Simulation summary

| Compound | Space group | System | expt. | Functional | Result |
|---|---|---|---|---|---|
| MgZrN$_{2}$ | - | (001) surface slab, about 11 Å thick ({11-20} on the underlying hexagonal axes), with Ca for the outermost Mg | - | hybrid DFT (HSE06) | computed minimum direct band gap 2.131 eV |
| Mg2CdZnSe4 | P3m1 | (11-20) surface, 4.2 Å film | - | hybrid DFT (HSE06) | computed minimum direct band gap 3.663 eV |
| RaF2 | Fm-3m | - | - | HSEsol | computed minimum direct band gap 7.964 eV |
| ordered In0.2Ga0.2Al0.6As (010) | Cm, no. 8 | 8.1 Å thick film | - | hybrid DFT (HSE06) | computed minimum direct band gap 2.026 eV |
| AuAlS$_{2}$ | P2/c, no. 13 | - | - | mTASK | computed minimum direct band gap 2.536 eV |
| (1 0 1) rutile magnesium fluoride surface | - | 12.8 Å film | bulk MgF2 (P42/mnm): band gap = 12.2 eV | TM | computed minimum direct band gap 5.969 eV |
| MgCd$_{3}$SSe$_{3}$ | Cm, no. 8 | - | - | hybrid DFT (HSE06) | computed minimum direct band gap 2.013 eV; orientationally averaged effective hole mass (harmonic average) 0.404 mₑ |
| Hf$_{2}$SnS$_{6}$ | P$\bar{3}$1m, no. 162 | 2D form, 3 layers | - | r²SCAN+rVV10 | computed minimum direct band gap 1.473 eV |